Computed values

[r²SCAN+rVV10] a-HfSiO4, reaction Hf-O + H2O → Hf-OH + H-O of one molecule with one Hf-O bond, at one 2.24 Å bond picked as typical, with the attacked Hf bonded to 6 O, and the leaving O to 1 Si and 2 Hf at angles of 104° and 127° to the bond, with the molecule beside it, before it reacts (remark: a learned potential made the glass; other bonds change too): net charge on the attacked Hf by Bader partitioning = 2.67 e, leaving O Bader charge = -1.51 e, net Bader charge on the reacting molecule's O = -1.27 e, Bader charge q(H) of the transferred atom = 0.65 e
[r²SCAN+rVV10] amorphous Hf2Si2O5N2, reaction Hf-N + NH3 → Hf-NH2 + H-N of one molecule with one Hf-N bond, at one 2.38 Å bond picked as typical, with the attacked Hf bonded to 4 O and 2 N, and the leaving N to 2 Si and 2 Hf at angles of 94°, 96° and 141° to the bond, in the product (remark: a learned potential made the glass; other bonds change too): net charge on the attacked Hf by Bader partitioning = 2.61 e, leaving N Bader charge = -2.11 e, net Bader charge on the reacting molecule's N = -1.43 e, Bader charge q(H) of the transferred atom = 0.52 e
[r²SCAN+rVV10] a-HfO2, reaction Hf-O + H2O → Hf-OH + H-O of one molecule with one Hf-O bond, at one 2.08 Å bond picked for a low transition state, with the attacked Hf bonded to 6 O, and the leaving O to 3 Hf at angles of 106° and 147° to the bond, before the molecule comes (remark: a learned potential made the glass): net charge on the attacked Hf by Bader partitioning = 2.65 e, leaving O Bader charge = -1.31 e